Calculated properties

| crystal | space group | system | theory | remark | oxygen-17 quadrupole coupling constant (QCC) [MHz] | net unpaired spin inside the atomic Voronoi polyhedron [electrons] |
|---|---|---|---|---|---|---|
| InGaZnO4 | P2/m | Se on O's site, Ga and Zn ordered in rows, charge +3, spin 1/2, on the O site with 1 Ga and 3 In at a mean 2.15 Å, about C1 symmetry, nucleus: O with 1 Se at 1.84 Å, 1 Ga at 1.93 Å and 1 Zn at 2.11 Å, 1.84 Å from the atom with the most spin | r2SCAN on HSE06 geometries | this charge is never the stable one | -7.27 | 0.040 |